Simulation summary

compound; space group; system; method; remark; result
K2NiF4-type Ca2SiO4; I4/mmm; W substituting for Ca, 1 in 10; DFT-r2SCAN; doubtful: the run may have ended in a false, metastable or unconverged electronic or spin state; theoretical HOMO-LUMO energy gap ΔEHL 0.000 eV
orthorhombic Al8Cu3Ag2; No. 65; Zn replacing Ag (ZnAg), 1 in 4; vdW-DF-C09; doubtful: it includes the strain energy of another functional's geometry; substitutional energy 0.32 eV
ZrP2O6F2; P-3m1; -; r2SCAN+D3(BJ)-ATM; doubtful; hole conductivity effective mass (directional harmonic mean) 2.227 m_0
tetragonal germanium diselenide (GeSe2); No. 122; C replacing Ge (CGe), 1 in 10; DFT-HSE06; -; substitutional energy 3.40 eV